Task: estimate the DFT-r2SCAN result for PdPtAuAl [No. 99].
Answer: V_zz(Au) 0.87 ×10²¹ V/m², asymmetry parameter of the electric field gradient at Au 0.00, magnitude of e²qQ/h at the Au site 11.5 MHz and highest ν_NQR(Au) 5.74 MHz

Task: estimate the DFT-r2SCAN result for the 197Au Mössbauer spectrum of Ba2MgAu6Si [R-3m].
Answer: Au quadrupole splitting -2.26 mm/s, V_zz(Au) -20.8 ×10²¹ V/m² and asymmetry parameter of the electric field gradient at Au 0.40

Q: What does r²SCAN+rVV10 with HSE06 band edges give for Ir(111) on α-silicon nitride-type Si3N4(10−10)?
A: The electron barrier height is 4.46 eV.

Q: What does DFT-r2SCAN give for the 193Ir Mössbauer spectrum of Ir2PdZn8 [Immm]?
A: The Ir quadrupole splitting is 2.56 mm/s, the V_zz(Ir) is 15.5 ×10²¹ V/m² and the asymmetry parameter of the electric field gradient at Ir is 0.65.

Task: estimate the DFT-r2SCAN result for YP3O9 (yttrium metaphosphate) [No. 20].
Answer: rms vibrational amplitude of Y in the a direction at 298 K 0.072 Å, RMS atomic displacement (Y, b axis, 298 K) 0.070 Å, u_rms of Y along c at 298 K 0.077 Å, rms vibrational amplitude of P in the a direction at 298 K 0.071 Å, RMS atomic displacement (P, b axis, 298 K) 0.074 Å and u_rms of P along c at 298 K 0.082 Å

Q: What does r²SCAN+rVV10 with HSE06 band edges give for a native As interstitial in ordered InAs0.5P0.5 [No. 122]?
A: The charge-state transition level (+/0) referenced to the VBM is 0.83 eV and the charge-state transition level (+/0) under the CBM is 0.07 eV.

Q: What does DFT-r2SCAN give for La8Pd5Pt [No. 82]?
A: The V_zz(Pt) is -42.7 ×10²¹ V/m² and the asymmetry parameter of the electric field gradient at Pt is 0.00.

Q: What does r²SCAN+rVV10 give for MgIn5Te8 [No. 5]?
A: The shear modulus is 5.8 GPa and the Young's modulus (Y) is 16.0 GPa.